orthorhombic ZrW2C2 [Immm, orthorhombic]
functional: PET-MAD-S 1.6 (machine-learned potential)
lowest optical phonon at the zone centre (negative if imaginary): 145.3 cm⁻¹

hexagonal MnGe [P6/mmm, hexagonal], moments aligned ferromagnetically
functional: AM05
remark: doubtful: it includes the strain energy of another functional's geometry
energy of formation: -0.16 eV/atom

tetragonal MgAg2MoSe4 [I-4, tetragonal]
functional: HSE12s
remark: not the ground state
elastic constant C33: 57.81 GPa
elastic constant C44: 17.05 GPa
largest spin moment on one atom: 1.545 μB
Poisson's ratio (Hill average): 0.376
longitudinal speed of sound in a polycrystal: 3.599 km/s
transverse speed of sound in a polycrystal: 1.607 km/s

UIr6Ge6 [P6/mmm]
functional: HSE12
remark: not the ground state
calculated band gap: 0.00 eV

monoclinic ordered Mg0.5Hg0.25Zn0.25Te [Pm, monoclinic]
functional: MN12-SX
calculated band gap: 1.46 eV

monoclinic Cd6S2Se3Te [Pm, monoclinic]
functional: Stillinger-Weber (force field)
shear modulus (Hill average): 31.19 GPa
Young's modulus (Hill average): 78.36 GPa
Poisson's ratio (Hill average): 0.256
longitudinal speed of sound in a polycrystal: 4.153 km/s
transverse speed of sound in a polycrystal: 2.377 km/s
elastic Debye temperature: 260.0 K

orthorhombic CdSnSb2 [Amm2, orthorhombic]
functional: LDA
remark: doubtful: it includes the strain energy of another functional's geometry
energy relative to the I-42d order: 41.63 meV/atom

orthorhombic La4Ir3Sn [Pmm2, orthorhombic], at 3 GPa
functional: PBEsol
density of states within about 0.2 eV of the Fermi level: 0.636 states/eV per atom